Simulation summary

the first transition state in the aqueous cleavage of the Si-N bond of SiF2-NH in the ring SiF2NH(SiH2NH)2 (a cluster model of silicon nitride) by OH⁻ (3 further explicit waters, etchant at 1 mol/L, associative path; at this point: Si-O forms) was studied in ωB97M-V/SMD//B3LYP-D4, where its Wiberg bond index of the Si–N bond to the leaving group equals 0.76, its IAO atomic charge at the Si centre equals 1.91 e, its intrinsic atomic orbital (IAO) charge of the departing nitrogen equals -1.21 e and its WBI of the forming Si–O bond equals 0.15. Within ωB97M-V/SMD//B3LYP-D4, the third intermediate in the aqueous cleavage of the Si-N bond of SiH2(NH2)-NHSiH3 (a cluster model of hydrogen-rich nitride or polysilazane) by F⁻ (3 further explicit waters, etchant at 1 mol/L, associative path; at this point: adduct) is found to have a Wiberg bond index of the Si–N bond to the leaving group of 0.57, an IAO atomic charge at the Si centre of 1.31 e and an intrinsic atomic orbital (IAO) charge of the departing nitrogen of -1.16 e. Within ωB97M-V/SMD//B3LYP-D4, TS2 of aqueous Si-N scission by HF2⁻ (silicon nitride modeled as the cluster Si(NH2)(OH)2-NH2) (3 further explicit waters, etchant at 1 mol/L, associative path; at this point: Si-N breaks) is found to have a Wiberg bond index of the Si–N bond to the leaving group of 0.12, an IAO atomic charge at the Si centre of 1.92 e and an intrinsic atomic orbital (IAO) charge of the departing nitrogen of -0.85 e. Within ωB97M-V/SMD//B3LYP-D4, the first transition state for Si-N bond cleavage by F⁻ in the SiCN cluster model Si(NH2)3-NHCH3 in water (3 further explicit waters, etchant at 1 mol/L, associative path; at this point: Si-F forms) is found to have a Wiberg bond index of the Si–N bond to the leaving group of 0.68, an IAO atomic charge at the Si centre of 1.72 e, an intrinsic atomic orbital (IAO) charge of the departing nitrogen of -0.84 e and a WBI of the forming Si–F bond of 0.16. the seventh transition state in the aqueous cleavage of the Si-N bond of Si(NH2)3-N(SiH3)2 (a cluster model of silicon nitride) by water (helped by NH4⁺) (3 further explicit waters, etchant at 1 mol/L, associative path; at this point: Si-N breaks) was studied in ωB97M-V/SMD//B3LYP-D4, where its Wiberg bond index of the Si–N bond to the leaving group equals 0.17, its IAO atomic charge at the Si centre equals 1.75 e and its intrinsic atomic orbital (IAO) charge of the departing nitrogen equals -1.13 e. Within ωB97M-V/SMD//B3LYP-D4, the fifth intermediate in the aqueous cleavage of the Si-N bond of Si(NH2)2F-NHSiH3 (a cluster model of silicon nitride) by H3PO4 (6 further explicit waters, etchant at 1 mol/L, associative path; at this point: adduct) is found to have a Wiberg bond index of the Si–N bond to the leaving group of 0.47, an IAO atomic charge at the Si centre of 1.81 e and an intrinsic atomic orbital (IAO) charge of the departing nitrogen of -0.93 e. Within ωB97M-V/SMD//B3LYP-D4, the fourth transition state in the aqueous cleavage of the Si-N bond of Si(NH2)2F-NHSiH3 (a cluster model of silicon nitride) by HF (2 further explicit waters, etchant at 1 mol/L, associative path; at this point: H transfer) is found to have a Wiberg bond index of the Si–N bond to the leaving group of 0.45, an IAO atomic charge at the Si centre of 1.85 e and an intrinsic atomic orbital (IAO) charge of the departing nitrogen of -0.95 e. the third intermediate in the aqueous cleavage of the Si-N bond of Si(NH2)3-N(CH3)2 (a cluster model of SiCN) by water (helped by H3PO4) (3 further explicit waters, etchant at 1 mol/L, associative path; at this point: adduct) was studied in ωB97M-V/SMD//B3LYP-D4, where its Wiberg bond index of the Si–N bond to the leaving group equals 0.43, its IAO atomic charge at the Si centre equals 1.71 e and its intrinsic atomic orbital (IAO) charge of the departing nitrogen equals -0.47 e. the third intermediate in the aqueous cleavage of the Si-N bond of Si(OH)3-NHSiH3 (a cluster model of silicon nitride) by NH3 (3 further explicit waters, etchant at 1 mol/L, associative path; at this point: adduct) was studied in ωB97M-V/SMD//B3LYP-D4, where its Wiberg bond index of the Si–N bond to the leaving group equals 0.38, its IAO atomic charge at the Si centre equals 1.80 e and its intrinsic atomic orbital (IAO) charge of the departing nitrogen equals -0.93 e. Within ωB97M-V/SMD//B3LYP-D4, the fourth intermediate in the aqueous cleavage of the Si-N bond of SiF3-N(SiH3)2 (a cluster model of silicon nitride) by water (helped by ethylenediamine) (3 further explicit waters, etchant at 1 mol/L, associative path; at this point: adduct) is found to have a Wiberg bond index of the Si–N bond to the leaving group of 0.38, an IAO atomic charge at the Si centre of 1.90 e and an intrinsic atomic orbital (IAO) charge of the departing nitrogen of -1.10 e. the intermediate in the aqueous cleavage of the Si-N bond of Si(OH)3-NHBH2 (a cluster model of SiBN) by HF (3 further explicit waters, etchant at 1 mol/L, associative path; at this point: adduct) was studied in ωB97M-V/SMD//B3LYP-D4, where its Wiberg bond index of the Si–N bond to the leaving group equals 0.66, its IAO atomic charge at the Si centre equals 1.89 e, its intrinsic atomic orbital (IAO) charge of the departing nitrogen equals -0.95 e and its Wiberg bond index of the newly formed Si–F bond equals 0.47. Within ωB97M-V/SMD//B3LYP-D4, the first transition state in the aqueous cleavage of the Si-N bond of Si(NHSiH3)2(OH)-NHSiH3 (a cluster model of silicon nitride) by F⁻ with NH4⁺ (3 further explicit waters, etchant at 1 mol/L, its parts already together, associative path; at this point: Si-F forms) is found to have a Wiberg bond index of the Si–N bond to the leaving group of 0.53, an IAO atomic charge at the Si centre of 1.79 e, an intrinsic atomic orbital (IAO) charge of the departing nitrogen of -0.93 e and a WBI of the forming Si–F bond of 0.09. the second transition state in the aqueous cleavage of the Si-N bond of Si(NH2)2-NH in the ring Si(NH2)2NH(SiH2NH)2 (a cluster model of silicon nitride) by HF (3 further explicit waters, etchant at 1 mol/L, associative path; at this point: H transfer) was studied in ωB97M-V/SMD//B3LYP-D4, where its Wiberg bond index of the Si–N bond to the leaving group equals 0.74, its IAO atomic charge at the Si centre equals 1.76 e and its intrinsic atomic orbital (IAO) charge of the departing nitrogen equals -1.19 e. Within ωB97M-V/SMD//B3LYP-D4, the fourth transition state in the aqueous cleavage of the Si-N bond of Si(OH)3-NH2 (a cluster model of silicon nitride) by OH⁻ (4 further explicit waters, etchant at 1 mol/L, associative path; at this point: Si-N breaks) is found to have a Wiberg bond index of the Si–N bond to the leaving group of 0.25, an IAO atomic charge at the Si centre of 1.84 e and an intrinsic atomic orbital (IAO) charge of the departing nitrogen of -0.79 e. the first intermediate in the aqueous cleavage of the Si-N bond of Si(NH2)2(OH)-NHSiH3 (a cluster model of silicon nitride) by HO2⁻ (keeping its O-O bond) (3 further explicit waters, etchant at 1 mol/L, associative path; at this point: adduct) was studied in ωB97M-V/SMD//B3LYP-D4, where its Wiberg bond index of the Si–N bond to the leaving group equals 0.72, its IAO atomic charge at the Si centre equals 1.72 e and its intrinsic atomic orbital (IAO) charge of the departing nitrogen equals -1.18 e. Within ωB97M-V/SMD//B3LYP-D4, the second activated complex formed as water breaks the Si–N bond of Si(NHSiH3)3-NH2 (a cluster mimicking silicon nitride) with the help of NH3 in an aqueous medium (3 further explicit waters, etchant at 1 mol/L, associative path; at this point: H transfer) is found to have a Wiberg bond index of the Si–N bond to the leaving group of 0.60, an IAO atomic charge at the Si centre of 1.70 e and an intrinsic atomic orbital (IAO) charge of the departing nitrogen of -0.89 e. Within ωB97M-V/SMD//B3LYP-D4, the first transition state in the aqueous cleavage of the Si-N bond of Si(NH2)2F-NHSiH3 (a cluster model of silicon nitride) by water (6 further explicit waters, in pure water, associative path; at this point: Si-O forms) is found to have a Wiberg bond index of the Si–N bond to the leaving group of 0.77, an IAO atomic charge at the Si centre of 1.84 e, an intrinsic atomic orbital (IAO) charge of the departing nitrogen of -1.20 e and a WBI of the forming Si–O bond of 0.13. Within ωB97M-V/SMD//B3LYP-D4, the first transition state in the aqueous cleavage of the Si-N bond of Si(NHSiH3)3-NH2 (a cluster model of silicon nitride) by HF (3 further explicit waters, etchant at 1 mol/L, associative path; at this point: Si-F forms) is found to have a Wiberg bond index of the Si–N bond to the leaving group of 0.55, an IAO atomic charge at the Si centre of 1.75 e, an intrinsic atomic orbital (IAO) charge of the departing nitrogen of -0.78 e and a WBI of the forming Si–F bond of 0.16. the fourth transition state in the aqueous cleavage of the Si-N bond of Si(NH2)3-NH2 (a cluster model of silicon nitride) by H3PO4 (3 further explicit waters, etchant at 1 mol/L, associative path; at this point: Si-N breaks) was studied in ωB97M-V/SMD//B3LYP-D4, where its Wiberg bond index of the Si–N bond to the leaving group equals 0.08, its IAO atomic charge at the Si centre equals 1.77 e and its intrinsic atomic orbital (IAO) charge of the departing nitrogen equals -0.85 e. Within ωB97M-V/SMD//B3LYP-D4, the second transition structure in the reaction where HF cleaves the Si–N bond of Si(NHSiH3)(NH2)2–NHSiH3 (a molecular model of silicon nitride) in water (3 further explicit waters, etchant at 1 mol/L, associative path; at this point: 2 H transfers) is found to have a Wiberg bond index of the Si–N bond to the leaving group of 0.53, an IAO atomic charge at the Si centre of 1.76 e and an intrinsic atomic orbital (IAO) charge of the departing nitrogen of -0.98 e. Within ωB97M-V/SMD//B3LYP-D4, the second intermediate in the aqueous cleavage of the Si-N bond of SiCl(OH)2-NHSiH3 (a cluster model of nitride with leftover Cl) by water (helped by H3PO4) (3 further explicit waters, etchant at 1 mol/L, associative path; at this point: adduct) is found to have a Wiberg bond index of the Si–N bond to the leaving group of 0.47, an IAO atomic charge at the Si centre of 1.76 e and an intrinsic atomic orbital (IAO) charge of the departing nitrogen of -0.94 e. Within ωB97M-V/SMD//B3LYP-D4, the first intermediate in the aqueous cleavage of the Si-N bond of Si(CH3)(OH)2-NHSiH3 (a cluster model of SiCN) by F⁻ (3 further explicit waters, etchant at 1 mol/L, associative path; at this point: adduct) is found to have a Wiberg bond index of the Si–N bond to the leaving group of 0.71, an IAO atomic charge at the Si centre of 1.76 e, an intrinsic atomic orbital (IAO) charge of the departing nitrogen of -1.16 e and a Wiberg bond index of the newly formed Si–F bond of 0.40. Within ωB97M-V/SMD//B3LYP-D4, the third transition state in the aqueous cleavage of the Si-N bond of Si(NHSiH3)2F-NHSiH3 (a cluster model of silicon nitride) by HF2⁻ with NH4⁺ (3 further explicit waters, etchant at 1 mol/L, its parts already together, associative path; at this point: Si-N breaks) is found to have a Wiberg bond index of the Si–N bond to the leaving group of 0.13, an IAO atomic charge at the Si centre of 1.91 e and an intrinsic atomic orbital (IAO) charge of the departing nitrogen of -0.99 e. Within ωB97M-V/SMD//B3LYP-D4, the third transition state in the aqueous cleavage of the Si-N bond of Si(NH2)2(OH)-NHSiH3 (a cluster model of silicon nitride) by H2SO4 (3 further explicit waters, etchant at 1 mol/L, its parts already together, associative path; at this point: Si-O breaks and H transfer) is found to have a Wiberg bond index of the Si–N bond to the leaving group of 0.70, an IAO atomic charge at the Si centre of 1.76 e and an intrinsic atomic orbital (IAO) charge of the departing nitrogen of -1.20 e. Within ωB97M-V/SMD//B3LYP-D4, the fourth transition state in the aqueous cleavage of the Si-N bond of Si(NH2)2F-NHSiH3 (a cluster model of silicon nitride) by water (4 further explicit waters, in pure water, associative path; at this point: H transfer) is found to have a Wiberg bond index of the Si–N bond to the leaving group of 0.56, an IAO atomic charge at the Si centre of 1.82 e and an intrinsic atomic orbital (IAO) charge of the departing nitrogen of -1.04 e. Within ωB97M-V/SMD//B3LYP-D4, the second transition state in the aqueous cleavage of the Si-N bond of Si(NHSiH3)3-NH2 (a cluster model of silicon nitride) by OH⁻ (3 further explicit waters, etchant at 1 mol/L, associative path; at this point: H transfer) is found to have a Wiberg bond index of the Si–N bond to the leaving group of 0.53, an IAO atomic charge at the Si centre of 1.69 e and an intrinsic atomic orbital (IAO) charge of the departing nitrogen of -0.90 e. the first intermediate in the aqueous cleavage of the Si-N bond of Si(NHSiH3)(OSiH3)(OH)-NHSiH3 (a cluster model of silicon oxynitride) by HF2⁻ (3 further explicit waters, etchant at 1 mol/L, associative path; at this point: adduct) was studied in ωB97M-V/SMD//B3LYP-D4, where its Wiberg bond index of the Si–N bond to the leaving group equals 0.75, its IAO atomic charge at the Si centre equals 1.81 e, its intrinsic atomic orbital (IAO) charge of the departing nitrogen equals -1.18 e and its Wiberg bond index of the newly formed Si–F bond equals 0.43. Within ωB97M-V/SMD//B3LYP-D4, the first intermediate in the aqueous cleavage of the Si-N bond of Si(OSiH3)3-NHSiH3 (a cluster model of silicon oxynitride) by water (3 further explicit waters, in pure water, associative path; at this point: adduct) is found to have a Wiberg bond index of the Si–N bond to the leaving group of 0.75, an IAO atomic charge at the Si centre of 1.82 e and an intrinsic atomic orbital (IAO) charge of the departing nitrogen of -1.16 e. Within ωB97M-V/SMD//B3LYP-D4, the second intermediate in the aqueous cleavage of the Si-N bond of Si(OSiH3)2(NH2)-NHSiH3 (a cluster model of silicon oxynitride) by OH⁻ (3 further explicit waters, etchant at 1 mol/L, associative path; at this point: adduct) is found to have a Wiberg bond index of the Si–N bond to the leaving group of 0.34, an IAO atomic charge at the Si centre of 1.79 e and an intrinsic atomic orbital (IAO) charge of the departing nitrogen of -0.96 e. Within ωB97M-V/SMD//B3LYP-D4, the fourth intermediate in the aqueous cleavage of the Si-N bond of Si(NHSiH3)F2-NHSiH3 (a cluster model of silicon nitride) by HF with H3O⁺ (3 further explicit waters, etchant at 1 mol/L, its parts already together, associative path; at this point: adduct) is found to have a Wiberg bond index of the Si–N bond to the leaving group of 0.47, an IAO atomic charge at the Si centre of 1.92 e, an intrinsic atomic orbital (IAO) charge of the departing nitrogen of -0.93 e and a Wiberg bond index of the newly formed Si–O bond of 0.44. the second transition state in the aqueous cleavage of the Si-N bond of Si(OH)3-N(SiH3)2 (a cluster model of silicon nitride) by acid hydrolysis with H3O⁺ (3 further explicit waters, etchant at 1 mol/L, associative path; at this point: Si-N breaks and H transfer) was studied in ωB97M-V/SMD//B3LYP-D4, where its Wiberg bond index of the Si–N bond to the leaving group equals 0.21, its IAO atomic charge at the Si centre equals 1.90 e and its intrinsic atomic orbital (IAO) charge of the departing nitrogen equals -1.13 e. Within ωB97M-V/SMD//B3LYP-D4, the second transition structure in the reaction where H3PO4 cleaves the Si–N bond of Si(NH2)2(OH)–NH2 (a molecular model of silicon nitride) in water (3 further explicit waters, etchant at 1 mol/L, associative path; at this point: Si-N breaks) is found to have a Wiberg bond index of the Si–N bond to the leaving group of 0.08, an IAO atomic charge at the Si centre of 1.87 e and an intrinsic atomic orbital (IAO) charge of the departing nitrogen of -0.86 e.